Calculated properties

[HSE12s+SOC] CaLaPd2As2 [P-3m1], +3.6% uniaxial strain along [11-20] (remark: doubtful): strain energy = 9.396 meV/atom
[PBEsol0] RbNiAsF6 [P3]: maximum atom-resolved spin moment = 1.764 Bohr magnetons
[DFT-LDA] SrCdZn2In [Imm2] (remark: doubtful: it includes the strain energy of another functional's geometry): formation enthalpy = -0.2 eV per atom
[DFT (PBEsol)] Pd2Al3Sn [Pn-3m]: formation enthalpy = -0.6 eV per atom
[optB88-vdW] VSeBr [P2_1/m]: net magnetization = 0.7 μB per atom
[r²SCAN+D3(BJ)-ATM+SOC] BaLaZn2Si2 [P-3m1]: formation enthalpy = -0.6 eV per atom
[DFT (PBEsol)] HfScInAl [I4/mmm]: bulk modulus B0 = 94 GPa
[r²SCAN+SOC] LuAl2Si2 [P-3m1]: volume = 19 Å3/atom